Simulation summary

According to r2SCAN ΔSCF on r2SCAN+rVV10 geometries, a surface Hf atom (bonded to 6 O, and to O of the adsorbate; 1.2 Å below the adsorbate-free surface's top heavy atom) beside intact adsorbed N2O on hydroxylated m-HfO2(001) at a bridging OH coverage of 7.6 nm⁻² (adsorption density 0.95 nm⁻²) (remark: its lab check passed, but had no case like this; its calibration, in a metal, may not carry over; less sure for a transition metal in a compound) has a Hf 4f7/2 binding energy (referenced to the vacuum level of the adsorbate-free surface, calibrated to one measured line) of 21.47 eV.